Co5Ga3 in Pbam by r²SCAN (remark: the magnetic order is undecided) => magnetic moment 0.87 μ_B/atom
BaH₆PtSr in Pbam by r²SCAN => magnetic moment 0.00 μ_B/atom
AuCs₃Sn₂ in I-42m by r²SCAN => magnetic moment 0.00 μ_B/atom
Eu₂FeH₆ in Fm-3m by r²SCAN => magnetic moment 1.56 μ_B/atom
BiIrTe in P213 by r²SCAN+rVV10 => magnetic moment 0.00 μ_B/atom
PaUZn2 in F-43m by GGA-PBE => magnetic moment 1.05 μ_B/atom
F₄HV in C2/m by r²SCAN => magnetic moment 0.00 μ_B/atom
Al₃B₄Cd₅ in P-6m2 by r²SCAN => magnetic moment 0.00 μ_B/atom
B₂F₇K in P2₁2₁2 by GGA-PBE => magnetic moment 0.00 μ_B/atom
O₄SbSc in Cmmm by r²SCAN => magnetic moment 0.00 μ_B/atom
rubidium tetrathiotungstate in P2₁/m by r²SCAN => magnetic moment 0.00 μ_B/atom
NbOBr2Cl in C2 by vdW-DF3-opt2 => magnetic moment 0.00 μ_B/atom
orthoferrite TmFeO₃ by HSE (remark: 4f moments left out) => magnetic moment 0.00 μ_B/atom
CuMnO₄ in C2/c by r²SCAN => magnetic moment 0.00 μ_B/atom
O₂P in Cm by r²SCAN => magnetic moment 0.00 μ_B/atom
CoH₆Sc in R-3m by GGA-PBEsol => magnetic moment 0.00 μ_B/atom